First-principles data

Crystal, Space group, Method, Lowest optical-branch frequency at the BZ center (negative for an imaginary mode) [1/cm]
Ba2SbI, P4/mmm, PET-MAD-S 1.6 (machine-learned potential), 28.81